{"formula": "monoclinic Hf3C2O", "sg": "C2/m", "xc": "r2SCAN", "bulk modulus K [GPa]": 231}